Relaxed structures from a DFT study of Ge on Si's site at the Si core of the basal 30° Shockley partial in SiC (P63mc)

They can include metastable forms and reference structures, such as a clean host or a free molecule. Learned potentials proposed many of the starting structures, and made any amorphous part.

The defect in the perfect supercell (C448GeSi447, charge -2), relaxed in r2SCAN:
896
Lattice="18.6574 -20.1532 -1.5388 18.6574 20.1532 1.5388 0 0 12.3107" pbc="T T T"
Si 17.768 -17.631 0
C 17.766 -15.738 -0.003
Si 15.99 -15.115 -0.003
Si 21.322 -15.115 -0.003
C 15.991 -13.227 0
C 21.323 -13.226 0
Si 14.215 -12.596 0.001
Si 19.546 -12.595 0
Si 24.876 -12.596 0
C 14.217 -10.702 0.003
C 19.548 -10.701 0.003
C 24.878 -10.702 0.003
Si 10.663 -10.078 0.003
Si 15.994 -10.077 0.003
Si 21.324 -10.077 0.003
Si 26.654 -10.078 0.003
C 10.663 -8.19 0.001
C 15.993 -8.189 0.001
C 21.323 -8.189 0.001
C 26.653 -8.19 0.001
Si 7.109 -7.56 0
Si 12.439 -7.559 0
Si 17.769 -7.558 0
Si 23.099 -7.559 0
Si 28.429 -7.559 0
C 7.109 -5.666 -0.004
C 12.438 -5.664 -0.003
C 17.767 -5.664 -0.003
C 23.097 -5.664 -0.003
C 28.427 -5.664 -0.003
Si 5.334 -5.043 -0.004
Si 10.661 -5.04 -0.003
Si 15.991 -5.04 -0.003
Si 21.321 -5.04 -0.003
Si 26.651 -5.04 -0.003
Si 31.981 -5.041 -0.003
C 5.343 -3.153 -0.004
C 10.663 -3.152 0
C 15.992 -3.151 0
C 21.322 -3.151 0
C 26.652 -3.151 0
C 31.982 -3.152 0
Si 3.57 -2.523 -0.005
Si 8.887 -2.52 0
Si 14.216 -2.52 0.001
Si 19.546 -2.52 0.001
Si 24.876 -2.52 0.001
Si 30.205 -2.52 0.001
C 3.557 -0.627 0.004
C 8.887 -0.626 0.003
C 14.217 -0.626 0.003
C 19.548 -0.626 0.003
C 24.878 -0.626 0.003
C 30.208 -0.626 0.003
C 35.54 -0.627 0.002
Si 5.334 -0.001 0.003
Si 10.664 -0.002 0.003
Si 15.994 -0.001 0.003
Si 21.324 -0.001 0.003
Si 26.654 -0.001 0.003
Si 31.985 -0.002 0.003
Si 18.655 -20.14 1.548
C 18.655 -18.256 1.543
Si 20.435 -17.631 1.539
C 15.102 -15.74 1.536
C 20.432 -15.738 1.536
Si 18.655 -15.115 1.537
C 13.326 -13.228 1.539
C 18.657 -13.226 1.539
C 23.988 -13.227 1.539
Si 16.88 -12.596 1.539
Si 22.211 -12.596 1.539
C 11.552 -10.702 1.542
C 16.882 -10.701 1.542
C 22.213 -10.702 1.542
Si 13.328 -10.078 1.542
Si 18.659 -10.077 1.542
Si 23.989 -10.077 1.542
C 7.998 -8.191 1.539
C 13.328 -8.189 1.539
C 18.658 -8.189 1.54
C 23.988 -8.189 1.539
C 29.318 -8.19 1.54
Si 9.774 -7.56 1.539
Si 15.104 -7.559 1.539
Si 20.434 -7.558 1.539
Si 25.764 -7.559 1.539
C 9.773 -5.665 1.536
C 15.102 -5.664 1.536
C 20.432 -5.664 1.536
C 25.762 -5.664 1.536
C 31.093 -5.665 1.536
Si 7.997 -5.041 1.536
Si 13.326 -5.04 1.536
Si 18.656 -5.04 1.536
Si 23.986 -5.04 1.536
Si 29.316 -5.04 1.536
C 8 -3.152 1.539
C 13.328 -3.151 1.539
C 18.657 -3.151 1.539
C 23.987 -3.151 1.539
C 29.317 -3.152 1.539
Si 6.225 -2.521 1.539
Si 11.551 -2.52 1.539
Si 16.881 -2.52 1.539
Si 22.211 -2.52 1.539
Si 27.541 -2.52 1.539
Si 32.871 -2.52 1.539
C 0.89 -0.558 1.542
C 6.223 -0.626 1.542
C 11.552 -0.626 1.542
C 16.883 -0.626 1.542
C 22.213 -0.626 1.542
C 27.543 -0.626 1.542
C 32.874 -0.626 1.542
Si 2.675 0.014 1.541
Si 7.999 -0.001 1.542
Si 13.329 -0.001 1.542
Si 18.659 -0.001 1.542
Si 23.989 -0.001 1.542
Si 29.32 -0.001 1.542
Si 34.651 -0.002 1.541
C 2.671 1.898 1.539
C 7.997 1.887 1.54
C 13.327 1.887 1.539
C 18.658 1.887 1.54
C 23.988 1.887 1.539
C 29.319 1.887 1.539
C 34.65 1.887 1.539
Si 4.446 2.523 1.539
Si 9.773 2.518 1.539
Si 15.104 2.517 1.539
Si 20.434 2.518 1.539
Si 25.765 2.518 1.539
Si 31.096 2.517 1.539
C 4.442 4.416 1.536
C 9.771 4.412 1.536
C 15.101 4.412 1.536
C 20.432 4.412 1.536
C 25.763 4.412 1.536
C 31.094 4.412 1.536
Si 7.994 5.037 1.536
Si 13.325 5.036 1.536
Si 18.656 5.036 1.536
Si 23.987 5.036 1.536
Si 29.317 5.036 1.536
C 7.995 6.925 1.539
C 13.326 6.925 1.539
C 18.657 6.924 1.539
C 23.988 6.925 1.539
C 29.319 6.925 1.539
Si 11.549 7.556 1.54
Si 16.88 7.555 1.539
Si 22.212 7.556 1.539
Si 27.542 7.556 1.539
C 16.882 9.45 1.542
C 22.214 9.45 1.542
C 11.551 9.45 1.542
C 27.544 9.45 1.542
Si 13.328 10.074 1.542
Si 18.659 10.074 1.542
Si 23.991 10.073 1.541
C 13.326 11.963 1.54
C 18.657 11.962 1.539
C 23.99 11.961 1.538
Si 15.103 12.593 1.539
Si 20.434 12.592 1.539
C 15.1 14.488 1.536
C 20.432 14.488 1.536
Si 18.65 15.101 1.527
C 18.624 16.977 1.483
Si 16.867 17.631 1.529
Si 17.767 -17.63 3.08
C 17.766 -15.737 3.076
Si 15.989 -15.115 3.075
Si 21.321 -15.115 3.075
C 15.991 -13.227 3.078
C 21.322 -13.227 3.078
Si 14.215 -12.596 3.078
Si 19.546 -12.596 3.078
Si 24.876 -12.596 3.078
C 14.217 -10.702 3.081
C 19.548 -10.701 3.081
C 24.878 -10.702 3.081
Si 10.663 -10.078 3.081
Si 15.994 -10.077 3.081
Si 21.324 -10.077 3.08
Si 26.654 -10.078 3.081
C 10.663 -8.19 3.078
C 15.993 -8.189 3.078
C 21.323 -8.189 3.078
C 26.653 -8.19 3.078
Si 7.109 -7.56 3.078
Si 12.439 -7.559 3.078
Si 17.769 -7.558 3.078
Si 23.099 -7.558 3.078
Si 28.429 -7.559 3.078
C 7.109 -5.666 3.075
C 12.438 -5.664 3.075
C 17.767 -5.664 3.075
C 23.097 -5.664 3.074
C 28.427 -5.664 3.074
Si 5.334 -5.043 3.076
Si 10.661 -5.04 3.075
Si 15.991 -5.04 3.075
Si 21.321 -5.04 3.075
Si 26.651 -5.04 3.075
Si 31.981 -5.041 3.075
C 5.343 -3.153 3.082
C 10.663 -3.152 3.078
C 15.992 -3.151 3.078
C 21.322 -3.151 3.078
C 26.652 -3.151 3.078
C 31.982 -3.152 3.078
Si 3.57 -2.523 3.083
Si 8.887 -2.52 3.079
Si 14.216 -2.52 3.078
Si 19.546 -2.52 3.078
Si 24.876 -2.52 3.078
Si 30.205 -2.52 3.078
C 3.556 -0.627 3.08
C 8.887 -0.626 3.081
C 14.217 -0.626 3.081
C 19.548 -0.626 3.081
C 24.878 -0.626 3.081
C 30.208 -0.626 3.081
C 35.54 -0.627 3.081
Si 5.334 -0.001 3.08
Si 10.664 -0.002 3.081
Si 15.994 -0.001 3.081
Si 21.324 -0.001 3.08
Si 26.654 -0.001 3.08
Si 31.985 -0.002 3.08
C 5.332 1.888 3.078
C 10.662 1.887 3.078
C 15.993 1.887 3.078
C 21.323 1.887 3.078
C 26.654 1.887 3.078
C 31.984 1.887 3.078
Si 7.108 2.518 3.078
Si 12.438 2.518 3.078
Si 17.769 2.518 3.078
Si 23.1 2.518 3.078
Si 28.43 2.518 3.078
Si 33.761 2.518 3.078
C 7.106 4.413 3.075
C 12.436 4.412 3.075
C 17.767 4.412 3.075
C 23.098 4.412 3.074
C 28.428 4.412 3.075
Si 5.33 5.038 3.075
Si 10.659 5.036 3.075
Si 15.99 5.036 3.075
Si 21.321 5.036 3.075
Si 26.652 5.036 3.075
Si 31.982 5.037 3.075
C 10.661 6.925 3.078
C 15.991 6.924 3.078
C 21.323 6.925 3.078
C 26.654 6.925 3.078
Si 8.884 7.557 3.078
Si 14.215 7.556 3.078
Si 19.546 7.556 3.078
Si 24.877 7.556 3.078
Si 30.207 7.556 3.078
C 14.216 9.45 3.081
C 19.548 9.45 3.081
C 24.879 9.45 3.081
C 8.886 9.451 3.081
Si 10.662 10.075 3.081
Si 15.993 10.074 3.081
Si 21.325 10.074 3.08
Si 26.656 10.074 3.08
C 15.992 11.962 3.078
C 21.324 11.962 3.078
Si 12.437 12.594 3.078
Si 17.768 12.592 3.078
Si 23.104 12.589 3.078
C 17.767 14.488 3.075
C 23.107 14.48 3.075
Si 15.989 15.112 3.075
Si 21.333 15.1 3.075
C 15.991 17.002 3.078
C 21.388 16.977 3.077
Ge 19.546 17.633 3.078
C 18.657 -18.266 4.617
Si 20.434 -17.635 4.616
C 15.101 -15.74 4.613
C 20.432 -15.74 4.613
Si 18.655 -15.115 4.614
C 13.326 -13.228 4.616
C 18.657 -13.227 4.617
C 23.988 -13.228 4.616
Si 16.881 -12.596 4.617
Si 22.211 -12.596 4.617
C 11.552 -10.702 4.62
C 16.883 -10.702 4.62
C 22.213 -10.702 4.62
Si 13.329 -10.078 4.619
Si 18.659 -10.077 4.619
Si 23.989 -10.077 4.619
C 7.998 -8.19 4.618
C 13.328 -8.189 4.617
C 18.658 -8.189 4.617
C 23.988 -8.189 4.617
C 29.318 -8.19 4.617
Si 9.774 -7.559 4.617
Si 15.104 -7.559 4.617
Si 20.434 -7.558 4.617
Si 25.764 -7.559 4.617
C 9.773 -5.665 4.614
C 15.102 -5.664 4.613
C 20.432 -5.664 4.613
C 25.762 -5.664 4.613
C 31.092 -5.665 4.613
Si 7.997 -5.041 4.614
Si 13.326 -5.04 4.614
Si 18.656 -5.04 4.614
Si 23.986 -5.04 4.614
Si 29.316 -5.04 4.614
C 8.001 -3.152 4.618
C 13.328 -3.151 4.617
C 18.657 -3.151 4.616
C 23.987 -3.151 4.616
C 29.317 -3.152 4.616
Si 6.226 -2.521 4.619
Si 11.551 -2.52 4.617
Si 16.881 -2.52 4.617
Si 22.211 -2.52 4.617
Si 27.541 -2.52 4.617
Si 32.866 -2.521 4.62
C 0.889 -0.627 4.619
C 6.222 -0.626 4.62
C 11.552 -0.626 4.62
C 16.883 -0.626 4.62
C 22.213 -0.626 4.62
C 27.543 -0.626 4.62
C 32.873 -0.626 4.62
Si 2.667 -0.002 4.619
Si 7.999 -0.001 4.62
Si 13.329 -0.001 4.619
Si 18.659 -0.001 4.619
Si 23.989 -0.001 4.619
Si 29.319 -0.001 4.619
Si 34.65 -0.001 4.62
C 2.666 1.887 4.617
C 7.997 1.887 4.617
C 13.327 1.887 4.617
C 18.658 1.887 4.617
C 23.988 1.887 4.617
C 29.319 1.887 4.617
C 34.649 1.888 4.617
Si 4.442 2.518 4.616
Si 9.773 2.518 4.617
Si 15.104 2.517 4.617
Si 20.434 2.518 4.617
Si 25.765 2.518 4.616
Si 31.095 2.518 4.616
C 4.44 4.413 4.613
C 9.771 4.412 4.614
C 15.101 4.412 4.613
C 20.432 4.412 4.613
C 25.763 4.412 4.613
C 31.094 4.412 4.613
Si 7.994 5.037 4.614
Si 13.325 5.036 4.614
Si 18.656 5.036 4.614
Si 23.987 5.036 4.614
Si 29.317 5.036 4.614
C 7.995 6.925 4.617
C 13.326 6.925 4.617
C 18.657 6.924 4.616
C 23.988 6.925 4.617
C 29.319 6.925 4.617
Si 11.549 7.556 4.617
Si 16.88 7.555 4.617
Si 22.212 7.556 4.617
Si 27.542 7.556 4.617
C 16.882 9.45 4.62
C 22.214 9.45 4.62
C 11.551 9.45 4.62
C 27.544 9.45 4.62
Si 13.328 10.074 4.619
Si 18.659 10.074 4.62
Si 23.991 10.073 4.62
C 13.326 11.963 4.617
C 18.657 11.962 4.618
C 23.99 11.961 4.618
Si 15.103 12.593 4.617
Si 20.435 12.592 4.617
C 15.101 14.488 4.614
C 20.432 14.488 4.613
Si 18.65 15.1 4.623
Si 16.867 17.63 4.627
C 18.624 16.977 4.672
Si 17.768 -17.635 6.155
C 17.767 -15.74 6.152
Si 15.99 -15.116 6.153
Si 21.321 -15.116 6.152
C 15.992 -13.227 6.155
C 21.322 -13.227 6.155
Si 14.215 -12.596 6.156
Si 19.546 -12.595 6.156
Si 24.876 -12.597 6.156
C 14.217 -10.702 6.159
C 19.548 -10.701 6.159
C 24.878 -10.702 6.159
Si 10.663 -10.078 6.158
Si 15.994 -10.077 6.158
Si 21.324 -10.077 6.158
Si 26.654 -10.078 6.158
C 10.663 -8.19 6.156
C 15.993 -8.189 6.156
C 21.323 -8.189 6.156
C 26.653 -8.19 6.156
Si 7.108 -7.559 6.155
Si 12.439 -7.559 6.155
Si 17.769 -7.558 6.155
Si 23.099 -7.558 6.155
Si 28.429 -7.559 6.155
C 7.107 -5.664 6.152
C 12.438 -5.664 6.152
C 17.767 -5.664 6.152
C 23.097 -5.664 6.152
C 28.427 -5.664 6.152
Si 5.33 -5.041 6.153
Si 10.661 -5.04 6.153
Si 15.991 -5.04 6.153
Si 21.321 -5.04 6.153
Si 26.651 -5.04 6.152
Si 31.979 -5.041 6.153
C 5.332 -3.152 6.155
C 10.663 -3.151 6.156
C 15.993 -3.151 6.155
C 21.322 -3.151 6.155
C 26.652 -3.151 6.155
C 31.978 -3.152 6.157
Si 3.555 -2.521 6.156
Si 8.888 -2.52 6.157
Si 14.216 -2.52 6.156
Si 19.546 -2.52 6.156
Si 24.876 -2.52 6.156
Si 30.204 -2.52 6.157
C 3.556 -0.626 6.158
C 8.887 -0.626 6.159
C 14.218 -0.626 6.159
C 19.548 -0.626 6.159
C 24.878 -0.626 6.158
C 30.208 -0.626 6.159
C 35.539 -0.627 6.159
Si 0.001 -0.001 6.158
Si 5.333 -0.002 6.158
Si 10.664 -0.001 6.158
Si 15.994 -0.001 6.158
Si 21.324 -0.001 6.158
Si 26.654 -0.001 6.158
Si 31.984 -0.001 6.158
C 5.331 1.887 6.156
C 10.662 1.887 6.156
C 15.993 1.887 6.156
C 21.323 1.887 6.156
C 26.654 1.887 6.156
C 31.984 1.887 6.156
Si 7.108 2.518 6.155
Si 12.438 2.518 6.155
Si 17.769 2.518 6.155
Si 23.1 2.518 6.155
Si 28.43 2.518 6.155
Si 33.76 2.518 6.155
C 7.105 4.413 6.152
C 12.436 4.412 6.152
C 17.767 4.412 6.152
C 23.098 4.412 6.152
C 28.428 4.412 6.152
Si 5.329 5.037 6.153
Si 10.659 5.036 6.153
Si 15.99 5.036 6.153
Si 21.321 5.036 6.153
Si 26.652 5.036 6.153
Si 31.982 5.037 6.153
C 10.661 6.925 6.155
C 15.991 6.924 6.155
C 21.323 6.925 6.155
C 26.654 6.925 6.155
Si 8.884 7.557 6.156
Si 14.214 7.555 6.156
Si 19.546 7.555 6.156
Si 24.877 7.556 6.156
Si 30.207 7.557 6.156
C 14.216 9.449 6.159
C 19.548 9.45 6.159
C 24.879 9.45 6.159
C 8.886 9.451 6.159
Si 10.662 10.075 6.158
Si 15.993 10.073 6.158
Si 21.325 10.074 6.158
Si 26.656 10.075 6.158
C 15.99 11.96 6.156
C 21.324 11.962 6.156
Si 12.437 12.593 6.155
Si 17.767 12.588 6.158
Si 23.101 12.593 6.155
C 17.762 14.479 6.159
C 23.099 14.488 6.152
Si 15.987 15.11 6.155
Si 21.321 15.112 6.152
C 15.981 16.999 6.162
C 21.323 17.002 6.154
Si 19.542 17.631 6.17
C 18.657 -18.266 7.694
Si 20.434 -17.635 7.694
C 15.101 -15.74 7.691
C 20.432 -15.74 7.691
Si 18.656 -15.115 7.691
C 13.326 -13.228 7.694
C 18.657 -13.227 7.694
C 23.988 -13.228 7.694
Si 16.881 -12.596 7.695
Si 22.211 -12.596 7.694
C 11.552 -10.702 7.697
C 16.883 -10.702 7.697
C 22.213 -10.702 7.697
Si 13.329 -10.078 7.697
Si 18.659 -10.077 7.697
Si 23.989 -10.077 7.697
C 7.997 -8.19 7.695
C 13.328 -8.189 7.695
C 18.658 -8.189 7.695
C 23.988 -8.189 7.695
C 29.318 -8.19 7.695
Si 9.774 -7.559 7.694
Si 15.104 -7.559 7.694
Si 20.434 -7.558 7.694
Si 25.764 -7.559 7.694
C 9.772 -5.664 7.691
C 15.102 -5.664 7.691
C 20.432 -5.664 7.691
C 25.762 -5.664 7.691
C 31.091 -5.665 7.691
Si 7.996 -5.04 7.691
Si 13.326 -5.04 7.692
Si 18.656 -5.04 7.691
Si 23.986 -5.04 7.691
Si 29.315 -5.04 7.692
C 7.997 -3.152 7.694
C 13.328 -3.151 7.694
C 18.657 -3.151 7.694
C 23.987 -3.151 7.694
C 29.315 -3.152 7.694
Si 6.221 -2.52 7.694
Si 11.552 -2.52 7.695
Si 16.881 -2.52 7.695
Si 22.211 -2.52 7.695
Si 27.54 -2.52 7.695
Si 32.869 -2.521 7.695
C 0.89 -0.626 7.697
C 6.222 -0.626 7.697
C 11.553 -0.626 7.697
C 16.883 -0.626 7.697
C 22.213 -0.626 7.697
C 27.543 -0.626 7.697
C 32.873 -0.626 7.697
Si 2.667 -0.002 7.697
Si 7.998 -0.002 7.697
Si 13.329 -0.001 7.697
Si 18.659 -0.001 7.697
Si 23.989 -0.001 7.697
Si 29.319 -0.001 7.697
Si 34.65 -0.002 7.697
C 2.665 1.887 7.695
C 7.996 1.887 7.695
C 13.327 1.887 7.695
C 18.658 1.887 7.695
C 23.988 1.887 7.695
C 29.319 1.887 7.695
C 34.649 1.887 7.695
Si 4.442 2.517 7.694
Si 9.773 2.518 7.694
Si 15.104 2.517 7.694
Si 20.434 2.517 7.694
Si 25.765 2.518 7.694
Si 31.095 2.518 7.694
C 4.44 4.412 7.691
C 9.771 4.412 7.691
C 15.101 4.412 7.691
C 20.432 4.412 7.691
C 25.763 4.412 7.691
C 31.093 4.413 7.691
Si 7.994 5.037 7.691
Si 13.325 5.036 7.692
Si 18.656 5.036 7.691
Si 23.986 5.036 7.692
Si 29.317 5.037 7.691
C 7.995 6.925 7.694
C 13.326 6.925 7.694
C 18.657 6.924 7.694
C 23.988 6.925 7.694
C 29.319 6.925 7.694
Si 11.549 7.556 7.695
Si 16.88 7.555 7.695
Si 22.212 7.556 7.695
Si 27.542 7.556 7.695
C 16.882 9.449 7.697
C 22.214 9.45 7.697
C 11.551 9.45 7.698
C 27.544 9.45 7.698
Si 13.327 10.074 7.697
Si 18.659 10.073 7.698
Si 23.99 10.075 7.697
C 13.325 11.962 7.695
C 18.658 11.96 7.696
C 23.989 11.963 7.695
Si 15.102 12.592 7.695
Si 20.434 12.593 7.694
C 15.098 14.487 7.692
C 20.432 14.488 7.691
Si 18.654 15.11 7.694
C 18.654 16.999 7.702
Si 16.877 17.631 7.697
Si 17.767 -17.63 9.23
C 17.766 -15.737 9.228
Si 15.989 -15.115 9.23
Si 21.321 -15.115 9.23
C 15.991 -13.227 9.233
C 21.322 -13.227 9.233
Si 14.215 -12.596 9.233
Si 19.546 -12.596 9.233
Si 24.876 -12.596 9.233
C 14.217 -10.702 9.236
C 19.548 -10.701 9.236
C 24.878 -10.702 9.236
Si 10.663 -10.078 9.236
Si 15.994 -10.077 9.236
Si 21.324 -10.077 9.236
Si 26.654 -10.078 9.236
C 10.663 -8.19 9.233
C 15.993 -8.189 9.234
C 21.323 -8.189 9.234
C 26.653 -8.19 9.234
Si 7.108 -7.559 9.233
Si 12.439 -7.559 9.233
Si 17.769 -7.558 9.233
Si 23.099 -7.558 9.233
Si 28.429 -7.559 9.233
C 7.107 -5.664 9.23
C 12.438 -5.664 9.23
C 17.767 -5.664 9.23
C 23.097 -5.664 9.23
C 28.427 -5.664 9.23
Si 5.33 -5.041 9.23
Si 10.661 -5.04 9.23
Si 15.991 -5.04 9.23
Si 21.321 -5.04 9.23
Si 26.651 -5.04 9.23
Si 31.979 -5.041 9.23
C 5.332 -3.152 9.233
C 10.663 -3.151 9.232
C 15.993 -3.151 9.233
C 21.322 -3.151 9.233
C 26.652 -3.151 9.233
C 31.978 -3.152 9.231
Si 3.555 -2.52 9.233
Si 8.888 -2.52 9.232
Si 14.216 -2.52 9.234
Si 19.546 -2.52 9.233
Si 24.876 -2.52 9.234
Si 30.204 -2.52 9.233
C 3.556 -0.626 9.236
C 8.887 -0.626 9.236
C 14.218 -0.626 9.236
C 19.548 -0.626 9.236
C 24.878 -0.626 9.236
C 30.208 -0.626 9.236
C 35.539 -0.627 9.236
Si 0.001 -0.001 9.235
Si 5.333 -0.001 9.236
Si 10.664 -0.001 9.236
Si 15.994 -0.001 9.236
Si 21.324 -0.001 9.236
Si 26.654 -0.001 9.236
Si 31.984 -0.001 9.236
C 5.331 1.887 9.234
C 10.662 1.887 9.234
C 15.993 1.887 9.234
C 21.323 1.887 9.234
C 26.654 1.887 9.234
C 31.984 1.887 9.233
Si 7.108 2.518 9.233
Si 12.438 2.518 9.233
Si 17.769 2.518 9.233
Si 23.1 2.517 9.233
Si 28.43 2.518 9.233
Si 33.76 2.518 9.233
C 7.105 4.413 9.23
C 12.436 4.412 9.23
C 17.767 4.412 9.23
C 23.098 4.412 9.23
C 28.428 4.412 9.23
Si 5.329 5.037 9.23
Si 10.659 5.036 9.23
Si 15.99 5.036 9.23
Si 21.321 5.036 9.23
Si 26.652 5.036 9.23
Si 31.982 5.037 9.23
C 10.661 6.925 9.233
C 15.991 6.924 9.233
C 21.323 6.924 9.233
C 26.653 6.925 9.233
Si 8.884 7.556 9.233
Si 14.215 7.556 9.234
Si 19.546 7.555 9.233
Si 24.877 7.556 9.233
Si 30.207 7.556 9.233
C 14.216 9.45 9.236
C 19.548 9.448 9.236
C 8.886 9.451 9.236
C 24.879 9.45 9.236
Si 10.662 10.075 9.236
Si 15.993 10.073 9.236
Si 21.325 10.074 9.236
Si 26.656 10.075 9.236
C 15.991 11.961 9.234
C 21.323 11.963 9.234
Si 12.437 12.593 9.233
Si 17.768 12.591 9.233
Si 23.1 12.593 9.233
C 17.765 14.486 9.23
C 23.098 14.489 9.23
Si 15.988 15.111 9.23
Si 21.321 15.112 9.23
C 15.988 17 9.233
C 21.323 17.001 9.233
Si 19.545 17.632 9.233
Si 18.655 -20.14 10.768
C 18.655 -18.256 10.768
Si 20.435 -17.631 10.771
C 15.102 -15.74 10.769
C 20.432 -15.738 10.768
Si 18.655 -15.115 10.769
C 13.326 -13.228 10.772
C 18.657 -13.226 10.772
C 23.988 -13.227 10.771
Si 16.88 -12.596 10.772
Si 22.211 -12.596 10.772
C 11.552 -10.702 10.775
C 16.882 -10.701 10.775
C 22.213 -10.702 10.775
Si 13.329 -10.078 10.775
Si 18.659 -10.077 10.775
Si 23.989 -10.077 10.775
C 7.998 -8.19 10.772
C 13.328 -8.189 10.772
C 18.658 -8.189 10.772
C 23.988 -8.189 10.773
C 29.318 -8.19 10.773
Si 9.774 -7.559 10.772
Si 15.104 -7.559 10.772
Si 20.434 -7.558 10.772
Si 25.764 -7.559 10.772
C 9.773 -5.665 10.768
C 15.102 -5.664 10.769
C 20.432 -5.664 10.769
C 25.762 -5.664 10.769
C 31.092 -5.665 10.769
Si 7.997 -5.041 10.768
Si 13.326 -5.04 10.769
Si 18.656 -5.04 10.769
Si 23.986 -5.04 10.769
Si 29.316 -5.04 10.769
C 8.001 -3.152 10.77
C 13.328 -3.151 10.772
C 18.657 -3.151 10.772
C 23.987 -3.151 10.772
C 29.317 -3.152 10.772
Si 6.226 -2.521 10.77
Si 11.551 -2.52 10.772
Si 16.881 -2.52 10.772
Si 22.211 -2.52 10.772
Si 27.541 -2.52 10.772
Si 32.866 -2.521 10.769
C 0.889 -0.627 10.775
C 6.222 -0.626 10.775
C 11.552 -0.626 10.775
C 16.883 -0.626 10.775
C 22.213 -0.626 10.775
C 27.543 -0.626 10.775
C 32.873 -0.626 10.774
Si 2.667 -0.002 10.775
Si 7.999 -0.001 10.774
Si 13.329 -0.001 10.775
Si 18.659 -0.001 10.775
Si 23.989 -0.001 10.775
Si 29.319 -0.001 10.775
Si 34.65 -0.001 10.774
C 2.666 1.887 10.773
C 7.997 1.887 10.772
C 13.327 1.887 10.773
C 18.658 1.887 10.773
C 23.988 1.887 10.773
C 29.319 1.887 10.773
C 34.649 1.888 10.772
Si 4.442 2.518 10.772
Si 9.773 2.518 10.772
Si 15.104 2.517 10.772
Si 20.434 2.517 10.772
Si 25.765 2.518 10.772
Si 31.095 2.518 10.772
C 4.44 4.413 10.769
C 9.771 4.412 10.769
C 15.101 4.412 10.769
C 20.432 4.412 10.769
C 25.763 4.412 10.769
C 31.094 4.412 10.769
Si 7.994 5.037 10.769
Si 13.325 5.036 10.769
Si 18.656 5.036 10.769
Si 23.986 5.036 10.769
Si 29.317 5.036 10.769
C 7.995 6.925 10.772
C 13.326 6.925 10.772
C 18.657 6.924 10.772
C 23.988 6.925 10.772
C 29.319 6.925 10.772
Si 11.549 7.556 10.772
Si 16.88 7.555 10.772
Si 22.212 7.556 10.772
Si 27.542 7.556 10.772
C 16.882 9.449 10.775
C 22.214 9.45 10.775
C 11.551 9.45 10.775
C 27.544 9.45 10.775
Si 13.327 10.074 10.775
Si 18.659 10.073 10.774
Si 23.99 10.075 10.774
C 13.325 11.962 10.772
C 18.658 11.96 10.771
C 23.989 11.963 10.772
Si 15.102 12.592 10.771
Si 20.434 12.593 10.772
C 15.098 14.487 10.768
C 20.432 14.488 10.769
Si 18.654 15.11 10.767
C 18.654 16.999 10.764
Si 16.877 17.631 10.77
C 5.332 1.888 12.311
C 10.662 1.887 12.311
C 15.993 1.887 12.311
C 21.323 1.887 12.311
C 26.654 1.887 12.311
C 31.984 1.887 12.311
Si 7.108 2.518 12.31
Si 12.438 2.518 12.311
Si 17.769 2.518 12.311
Si 23.1 2.518 12.311
Si 28.43 2.518 12.311
Si 33.761 2.518 12.31
C 7.106 4.413 12.307
C 12.436 4.412 12.308
C 17.767 4.412 12.308
C 23.098 4.412 12.307
C 28.428 4.412 12.308
Si 5.33 5.038 12.307
Si 10.659 5.036 12.308
Si 15.99 5.036 12.308
Si 21.321 5.036 12.308
Si 26.652 5.036 12.308
Si 31.982 5.037 12.308
C 10.661 6.925 12.311
C 15.991 6.924 12.311
C 21.323 6.925 12.311
C 26.654 6.925 12.311
Si 8.884 7.557 12.311
Si 14.214 7.555 12.311
Si 19.546 7.555 12.311
Si 24.877 7.556 12.311
Si 30.207 7.556 12.311
C 14.216 9.449 12.314
C 19.548 9.45 12.314
C 24.879 9.45 12.313
C 8.886 9.451 12.314
Si 10.662 10.075 12.314
Si 15.993 10.073 12.313
Si 21.325 10.074 12.313
Si 26.656 10.075 12.313
C 15.99 11.96 12.311
C 21.324 11.962 12.311
Si 12.437 12.593 12.311
Si 17.767 12.588 12.308
Si 23.101 12.593 12.311
C 17.762 14.479 12.301
C 23.099 14.488 12.308
Si 15.987 15.11 12.306
Si 21.322 15.112 12.308
C 15.981 17 12.304
C 21.323 17.002 12.311
Si 19.542 17.631 12.297
